compound, space group, system, theory, remark, result
AgK2SbBr6, No. 225, at a pressure of 1 GPa, SevenNet-l3i5 (machine-learned potential), -, cell volume per atom 34.2 Å3/atom
GaInO3, No. 155, under biaxial strain of +2.4% in the (0001) plane, DFT-PBE, doubtful, hole effective mass (harmonic mean over directions) 3.102 m0; strain-induced change in total energy 13.72 meV per atom